Calculations on a nitrogen-for-oxygen substitution (NO) in Ba₂O₈Si₃ [P2₁] (2a (0.5, 0.36, 0.71), allowed μ_i giving the lowest defect ΔH_f) with r2SCAN with HSE06 band edges yield a formation energy with the Fermi level at midgap of 1.64 eV.
Calculations on a random alloy of Cu2ZnSiSe3S [Pmn21] with r2SCAN yield an atomic volume of 20.3 A^3/atom.
Calculations on a vanadium-for-germanium substitution in GeHg₂O₄ [Fddd] with r2SCAN+rVV10 with HSE06 band edges yield an E_CBM - E(0/+1) of 0.04 eV.
Calculations on a neutral bismuth vacancy (VBi) in AlBiO₃ [R3m] (Bi-rich limit) with r2SCAN (remark: Another defect let the crystal relax to a form that is 3 meV per atom lower, so the crystal is unstable at 0 K, and these numbers are for the undistorted form) yield a formation energy E_f of 6.64 eV.
With r2SCAN with HSE06 band edges, we obtain for interstitial H in ZrTiO4 [P2/c] an E(-1/+1) - E_VBM of 4.01 eV and an E_CBM - E(-1/+1) of 0.74 eV.
With r2SCAN+rVV10 with HSE06 band edges, we obtain for Sc on Hf's site in HfS2 [P63/mmc] (remark: further charges may be stable) an unpaired electron count at charge 0 of 1 and an unpaired electron count at charge -1 of 0.00.
Calculations on a (111̄) slab of AgGaSeTe [Cc] (outermost layer Se, subsurface Ga and, on the other side, outermost layer Ag, subsurface Se) with r2SCAN+rVV10 yield an avg. surface energy γ_s of 0.46 J/m² and a mean tensile surface stress averaged over in-plane directions of -0.2 N/m.
With r2SCAN, we obtain for a (010) slab of Ba₃Ga₄O₉ [P1̄] (outermost layer Ba, subsurface O, from the bulk band edges) an E_vac − E_CBM of 0.85 eV.